First-principles data

Within HSE06, a (11-20) slab of La6RhCo2 (space group P-31m, trigonal) (t_film = 13.9 Å) is found to have an E_vac − EF of 2.6 eV.

Within vdW-DF2, HfTa2Pt2S10 (space group P-1, triclinic) is found to have a near-Fermi-level density of states (DOS, window half-width ≈ 0.4 eV) of 0.304 states/eV per atom.

A cadmium dopant on an indium site (next to 4 As) in In2Ga5P2As5 (space group P1, triclinic) (1 out of 4) was studied in vdW-DF (remark: doubtful: it includes the strain energy of another functional's geometry), where its substitutional energy equals 0.6 eV.

A neutral Pt vacancy (site 2 of 4) in MoPt9In2 (space group P4/mmm) (24-atom cell, from the pure elements) was studied in optB88-vdW (remark: doubtful: it includes the strain energy of another functional's geometry), where its E_f equals 0.5 eV.